Simulation summary

formula; symmetry; system; functional; calculated E_gap [eV]; expt.
2H-aluminium nitride; -; (10-10) surface plane, 13.5 Å thick layer; r²SCAN+rVV10; 3.17; bulk AlN (wurtzite, P63mc): band gap = 6.28 eV (300 K)
ordered In1.5Ga0.5Se3; R3; -; PBE; 0.00; -
H2Zn4AsPO10; P1; -; RPBE; 3.24; -
wurtzite aluminium phosphide; -; -; HSE06@PBE; 2.68; AlP (F-43m): band gap = 2.5 eV (300 K)
LiBeBO3; P-1; (010) surface plane, 11.9 Å thick layer; PBE; 4.61; -
Ca2ZrRuO6; I4/m; -; HSE06; 0.00; -
MgAg2; Immm; (001) surface plane, 13.3 Å thick layer; LDA; 0.00; -
ordered InTe0.5Se0.5; R3m; sheet, 2-layer; r2SCAN; 1.16; -